Simulation summary

W₂IrRh in P4/mmm, #123
functional: PET-OMat-S (machine-learned potential)
remark: without LO-TO splitting
highest zone-center phonon frequency: 187 cm-1

Co₂PtNi₃ in Amm2, #38
functional: PET-OMat-S (machine-learned potential)
remark: without LO-TO splitting
highest zone-center phonon frequency: 268 cm-1

Tl₂ReBr₆ in C2/m, #12
functional: rVV10
remark: not the ground state; without LO-TO splitting
highest zone-center phonon frequency: 206 cm-1

CoRhF6 in R-3
functional: CHGNet 0.3.0 (machine-learned potential)
remark: without LO-TO splitting
highest zone-center phonon frequency: 427 cm-1

V₅Cr₄ in I4/mmm, #139
functional: DFT (PBEsol)
remark: without LO-TO splitting
highest zone-center phonon frequency: 314 cm-1

NaH₂I in P2₁/m, #11
functional: PET-MAD-S 1.6+D3(BJ) (machine-learned potential)
remark: doubtful; without LO-TO splitting
highest zone-center phonon frequency: 4362 cm-1

Ti3Nb2C2N3 in I4/mmm
functional: PET-OMAD-S (machine-learned potential)
remark: without LO-TO splitting
highest zone-center phonon frequency: 678 cm-1

Ru₃PtGa₄ in R3̄m, #166
functional: SevenNet-l3i5 (machine-learned potential)
remark: without LO-TO splitting
highest zone-center phonon frequency: 194 cm-1

Sc4Rh2CoPd in R-3m
functional: PET-OMat-S (machine-learned potential)
remark: without LO-TO splitting
highest zone-center phonon frequency: 259 cm-1

BaLa₅Sb₆ in C2/m, #12
functional: MACE-MPA-0 (machine-learned potential)
remark: without LO-TO splitting
highest zone-center phonon frequency: 132 cm-1

Y₄CSn₂ in I4/mmm, #139
functional: SevenNet-l3i5 (machine-learned potential)
remark: without LO-TO splitting
highest zone-center phonon frequency: 421 cm-1

RbScGeBr₆ in P312, #149
functional: PET-MAD-S 1.6+D3(BJ) (machine-learned potential)
remark: without LO-TO splitting
highest zone-center phonon frequency: 255 cm-1

Ga5N2PAs2 in R3m
functional: PET-OMat-S (machine-learned potential)
remark: without LO-TO splitting
highest zone-center phonon frequency: 579 cm-1

RuRh₂Co₂Al₅ in Cm, #8
functional: DFT (PBEsol)
remark: without LO-TO splitting
highest zone-center phonon frequency: 388 cm-1

MnFe8 in I4/mmm
functional: DFT (PBEsol)
remark: without LO-TO splitting
highest zone-center phonon frequency: 317 cm-1

Y₆AuSe₅ in C2/m, #12
functional: DFT (PBEsol)
remark: without LO-TO splitting
highest zone-center phonon frequency: 205 cm-1